Compound & Symmetry & System & Theory & Result \\
\hline
InGa3Al2N6 & Cm & -1% biaxial strain in the (001) plane & PET-OMat-S+D3(BJ) (machine-learned potential) & strain energy per atom 2.367 meV/atom; avg. in-plane stress (+ = tension) -3.280 GPa \\
scandium oxide Sc2O3 & R3m, no. 160 & -1% uniaxial strain parallel to [1-100] & DFT (PBEsol) & strain energy per atom 0.538 meV/atom; uniaxial stress (+ tensile, − compressive) -1.377 GPa \\